1. (0001) surface of fluorinated α-Al₂O₃, 15.3 F atoms/nm², reaction Al* + 3 F* + PEt3(g) → Al vacancy + AlF3(PEt3)(g) at a top Al atom (originally bonded to 3 O and 3 F), A = 1.37 nm² per surface cell: HSE06-D3(BJ)//r2SCAN+rVV10 (remark: not checked against measurements) overall reaction energy per removed atom 2.82 eV